DFT results

Co2 In3 Zr3 (P31m), point defect Nᵢ⁰, cell size N_atoms = 24 / r2SCAN / density of states N(E) averaged over approximately EF ± 0.4 eV 0.531 states/eV per atom
Se8 Ta1 Ti1 Zr2 (P2/m) / vdW-DF2 / density of states N(E) averaged over approximately EF ± 0.4 eV 0.466 states/eV per atom
Cr₂GaC MAX phase (P6₃/mmc), point defect Sb_{Ga}, 1 of 8 replaced / HISS / density of states N(E) averaged over approximately EF ± 0.4 eV 0.271 states/eV per atom / spin polarization ratio near the Fermi energy -4.00 % / total spin moment ms of the cell 39.99 Bohr magnetons / largest single-site spin moment (m_max) 2.616 Bohr magnetons
Mo2 Nb2 S7 Se1 (P3m1), point defect As_{S} (site 1 of 7), 1 of 21 replaced / GFN1-xTB (tight binding) (remark: doubtful: it relaxed to a cell whose proportions differ from the given one's by over 8%) / density of states N(E) averaged over approximately EF ± 0.4 eV 0.611 states/eV per atom
Ga1 P3 Se4 Y8 (R-3m), point defect Se_{P}⁰, cell size N_atoms = 32 / rev-vdW-DF2 / density of states N(E) averaged over approximately EF ± 0.4 eV 0.325 states/eV per atom
Mo1 Pt4 Si6 V1 (Pm), point defect Va_{Si}⁰ (site 4 of 6), cell size N_atoms = 24 / HSE06 / density of states N(E) averaged over approximately EF ± 0.4 eV 0.266 states/eV per atom
PdAl3 (Pnma) / r2SCAN / density of states N(E) averaged over approximately EF ± 0.4 eV 0.246 states/eV per atom
Ca1 N1 Rh1 (P4₂/mmc), point defect Ga_{Rh}, 1 of 8 replaced / r2SCAN / density of states N(E) averaged over approximately EF ± 0.4 eV 0.413 states/eV per atom
Ir2PdSn4 (R-3m), Cd substituting for Sn (6-fold site), 1 in 16 / optB88-vdW / density of states N(E) averaged over approximately EF ± 0.4 eV 0.449 states/eV per atom
RuPt4Pd3 (I4/mmm), neutral Pd-on-Ru antisite, 32-atom cell / r2SCAN / density of states N(E) averaged over approximately EF ± 0.4 eV 1.411 states/eV per atom
Co2 Ni1 Pd3 Ti6 (Cmmm) / WC / density of states N(E) averaged over approximately EF ± 0.4 eV 1.213 states/eV per atom
C4 Mo3 W1 (Pmn2₁) / rev-vdW-DF2 / density of states N(E) averaged over approximately EF ± 0.4 eV 0.213 states/eV per atom
Hf2NbAg (P4/mmm), neutral Hf vacancy, 32-atom cell / optB88-vdW / density of states N(E) averaged over approximately EF ± 0.4 eV 1.009 states/eV per atom
TiPtCuAl (F-43m), neutral Al-on-Pt antisite, 32-atom cell / PBEsol / density of states N(E) averaged over approximately EF ± 0.4 eV 0.450 states/eV per atom
Cu2 Pt9 Ta1 (P4/mmm) / HSE12 / density of states N(E) averaged over approximately EF ± 0.4 eV 0.576 states/eV per atom
YZnRhGe2 (I-4m2), neutral Rh vacancy, 25-atom cell / OFR2 / density of states N(E) averaged over approximately EF ± 0.4 eV 0.384 states/eV per atom
Mo1 S2 Te2 Ti1 (P-6m2), point defect In_{Mo}, 1 of 4 replaced / r2SCAN+rVV10 / density of states N(E) averaged over approximately EF ± 0.4 eV 0.569 states/eV per atom
Co6 Ta1 Ti1 (Pmm2) / vdW-DF-C09 / density of states N(E) averaged over approximately EF ± 0.4 eV 1.187 states/eV per atom / spin polarization ratio near the Fermi energy -43.27 % / largest single-site spin moment (m_max) 1.131 Bohr magnetons
Ga8 N3 P3 Sb2 (P1), point defect Si_{N} (site 3 of 3), 1 of 6 replaced / r2SCAN / density of states N(E) averaged over approximately EF ± 0.4 eV 0.103 states/eV per atom
Al5 Mo1 (P6₃22), point defect Sn_{Al} (site 2 of 3), 1 of 30 replaced / rev-vdW-DF2 / density of states N(E) averaged over approximately EF ± 0.4 eV 0.203 states/eV per atom
Au1 Cu1 Si1 (F-43m), point defect v_{Au}⁰, cell size N_atoms = 24 / r2SCAN+D3(BJ) (remark: doubtful: the cell's symmetry or starting geometry may have kept it from a lower structure) / density of states N(E) averaged over approximately EF ± 0.4 eV 0.360 states/eV per atom
La4SnSbSe2 (P2/m) / r2SCAN+D3(BJ)+SOC (remark: doubtful) / density of states N(E) averaged over approximately EF ± 0.4 eV 0.326 states/eV per atom
Nb3 Ni2 (I4/mmm), point defect v_{Ni}⁰, cell size N_atoms = 25 / PBEsol / density of states N(E) averaged over approximately EF ± 0.4 eV 0.989 states/eV per atom
Al8 La1 Mg3 (P3m1), point defect Ge_{Al} (site 1 of 4), 12.5% Ge substitution / LDA / density of states N(E) averaged over approximately EF ± 0.4 eV 0.440 states/eV per atom